Simulation summary

1. monoclinic Ga2O3, N(O)–Zr(Ga) complex, charge 0, on the O site with 4 Ga at 1.87 to 2.07 Å and the Ga site with 6 O at 1.94 to 2.07 Å, atom: Ga with 5 O at 1.93 to 2.25 Å and 1 N at 1.95 Å, 2.0 Å from the defect: DFT (r2SCAN) net Bader charge on Ga in the ground state 1.94 e, Δq_Bader(Ga) relative to the pristine bulk -0.06 e